Simulation summary

polar o-Hf₀.₅Zr₀.₅O₂ with 6.25% of the cations replaced by Eu and 1.56% of the O sites left vacant as compensation, stress-free, one quasi-random Hf15Zr15Eu2O63 cell, uniform polarization reversal with the polar and spacer layers swapping roles
functional: r²SCAN+rVV10
remark: 4f levels left out
V/N_cation at the transition state: 33.97 Å3
computed bandgap (at the transition state): 4.04 eV